DFT results

Calculations on monoclinic TiUNaO5 [C2/c] with r2SCAN+U shifted to the HSE06 gap yield a direct-transition absorption onset at α = 1 × 10⁴ cm⁻¹ of 5.22 eV, a calculated optical absorption onset relative to E_g of 1.36 eV, a direct-transition absorption onset at α = 10 × 10⁴ cm⁻¹ of 5.41 eV, an optical absorption coefficient for vertical transitions at a wavelength of 589 nm of 0.00 per μm and an ideal solar cell efficiency η (thickness L = 0.5 μm, direct absorption) of 0.0 %. With r2SCAN, we obtain for Na2PbO3 [C2/m] an electric field gradient V_zz at Pb of 5.97 ×10²¹ V/m² and an asymmetry parameter η of the Pb EFG tensor of 0.35. With r2SCAN, we obtain for hexagonal platinum silicide [P6_3/mmc] a shear modulus of 63.2 GPa, a Young's modulus of elasticity of 171 GPa, a Poisson's ratio (μ) of 0.36, a crystallographic density D_x of 11.7 g/cc, an inverse volume compressibility of 195 GPa and a universal anisotropy index A^U of 2.0. Measurements on PtSi (MnP type, Pnma) find a density of 12.394 g/cm³ (X-ray density). Calculations on Sc4GeSe3 [Cmmm] with HSE06 yield a calculated energy band gap of 0.0 eV.